DFT results

Sn$_2$GeSe$_6$ (P-31m); SevenNet-0+D3(BJ) (machine-learned potential) (remark: without LO-TO splitting); highest optical phonon frequency at Γ: 207 1/cm
Ga$_2$AlSb$_3$ (Imm2); HSE06@PBE; calculated VBM–CBM gap: 1.07 eV
TaNbO$_5$ (Pmn2$_1$); MACE-MPA-0 (machine-learned potential); volume per atom: 14.4 Å^3/atom
In$_2$GaAs$_2$Sb (0 1 0) surface (Imm2), 13.1 Å film; PBEsol; ionization potential: 4.60 eV
tungsten phosphide, (100) surface slab, about 11 Å thick, with C for the outermost P; revPBE; vacuum work function: 4.92 eV
Sn2CuO3 (P4/nmm); LDA; E$_f$: -1.11 eV per atom
RbKCu$_2$O$_4$ (Amm2); PW91 (remark: doubtful); direction-averaged hole mass m$_h$ (harmonic mean): 2.455 m_0
MnCoPdNi (Pmmm); SevenNet-l3i5 (machine-learned potential); E$_f$: -0.02 eV per atom
CoCdAs (P4/nmm); MACE-MPA-0 (machine-learned potential); volume per atom: 17.0 Å^3/atom
Co (Fm-3m), (110) surface, 5.0 Å film; r2SCAN; vacuum work function: 4.49 eV; vs experiment: Co (fcc, Fm-3m): work function = 5 eV
BN (P-6m2), sheet, 2 layers; LDA (remark: doubtful); E$_{vac}$ − E$_{CBM}$: 1.81 eV; vs experiment: BN (cubic, F-43m): electron affinity = -0.3 eV
LuScTaNbO$_8$ (P2); r2SCAN (remark: doubtful: it includes the strain energy of another functional's geometry); E$_{mix}$ (ref. Lu$_2$TaNbO$_8$ and Sc$_2$TaNbO$_8$, both P2): 13.40 meV per atom
Sb$_4$S$_3$Se$_3$ (Pm); LDA; direction-averaged hole mass m$_h$ (harmonic mean): 0.541 m_0
Sn3S4Se2 (Cm), sheet, 1 layer; PBE+D3(BJ); cleavage energy E$_{cl}$: 0.33 J m-2
CdHgS$_2$ (P-4m2), neutral Hg-site vacancy, 32-atom cell, from the pure elements; PBE+D3 (remark: doubtful: it includes the strain energy of another functional's geometry); formation enthalpy: 2.82 eV
Ti2Zn3Rh3 (Fmmm); PET-OMAD-S (machine-learned potential); E$_f$: -0.54 eV per atom